| Compound | Symmetry | Case | Theory | Remark | Result |
|---|---|---|---|---|---|
| 4H-silicon carbide | P6_3mc | Sc dopant on a Si site next to a vanadium dopant on a Si site, ground-state configuration in each charge state | DD-r2SCAN | its two charges lie on unlike sites or axes; not checked against measurements | acceptor ionization energy (-1/0) 1.78 eV; shift per unit pressure of the (0/-1) defect level measured from the valence band edge, ET − EV 14 meV/GPa; rate of change with pressure of EC − ET for the (0/-1) level -11 meV/GPa |
| α-alumina | - | Ga dopant on an Al site next to a H interstitial defect, total magnetic moment 1 μB for q = -2 and 0 μB for q = -3, metastable configuration at q = -2 | DD-r2SCAN | it has rearranged away from the named sites; the pair isn't bound at some charges | trap level Et − Ev (-3/-2) 8.45 eV; trap depth Ec − Et (-3/-2) 1.70 eV |